Computed values

TASK on r2SCAN geometries run on cubic diamond (Fd-3m) with 3.12% substitution of C by Sb (dopant density 5.5×10²¹ cm⁻³), periodic array of neutral dopants, at the undoped r2SCAN lattice, no spin-orbit coupling (remark: the same calculation in HSE06 missed its lab check) finished: m*_opt (electrons) = 0.478 m_e, unscreened plasma frequency = 4.00 eV